Q: What does rev-vdW-DF2 give for an ordered monolayer of the carboxylic acid C7H5F9O2 (R-COOH → RCOO* + ½ H2, R = 1H,1H,2H,2H-perfluorohexyl) on clean Co(0001) (grafting density 3.81 molecules/nm², 2 per simulation cell) (remark: this kind of calculation missed its lab check; such tilts were far too large)?
A: The mean tilt of the tails from the surface normal is 33 degrees.

Q: What does harmonic transition-state theory on optB88-vdW//rev-vdW-DF2 give for dissociation of adsorbed O2 into 2 adsorbed O on Rh(211) precovered with 1.7 MeCp per nm² (1.78 nm² surface supercell) (remark: the same calculation in rev-vdW-DF2 missed its lab check on clean surfaces' barriers; the layer has a lower arrangement that the search missed; counts from the reactant's rearranged layer; the top may be too high, as its layer is in a higher form than the reactant's; any barrier to entering the layer is left out)?
A: The log10 of the reaction probability per collision from the gas (300 °C, if the layer doesn't block it) is 0.0.

Q: What does r²SCAN give for an O atom (bonded to 3 Ga; 3.46 Å from the defect) at an O vacancy holding two H (charge +2; as one H on metal and a hydroxyl; the missing O was bonded to 2 Ga and 1 Zn; nearest metals Ga at 1.8 Å, Ga at 2.1 Å, Zn at 2.5 Å, Ga at 2.9 Å and Ga at 3.1 Å) in a-Ga-Zn-O (cation ratio Ga:Zn = 5:1) (remark: such values missed their lab check; a learned potential made the glass)?
A: The quadrupole coupling C_Q of ¹⁷O is 5.28 MHz and the field-gradient asymmetry η is 0.84.

Task: estimate the HSE result for a K atom occupying a Ga lattice site (KGa) in monoclinic gallium(III) oxide (charge -1, spin 1/2, on the Ga site with 6 O at a mean 2.00 Å, about C1 symmetry, nucleus: Ga with 6 O at 1.93 to 2.08 Å, 3.26 Å from the atom with the most spin) (remark: this charge is never the stable one).
Answer: quadrupole coupling eQVzz/h of ⁶⁹Ga 9.86 MHz, field-gradient asymmetry η 0.14, net spin on the atom (in its Voronoi cell) -0.001 electrons, net s spin on the atom (in its PAW sphere) -0.001 electrons and net p spin on the atom (in its PAW sphere) -0.001 electrons